First-principles data

crystal  system  method  total manganese spin population [electrons]  total oxygen spin population [electrons]  total tin spin population [electrons]
rutile tin dioxide  Mn substituting for Sn (MnSn), charge -1, spin 2, about C2h symmetry  DD-PBE0 on HSE06 geometries  3.81  0.16  0.03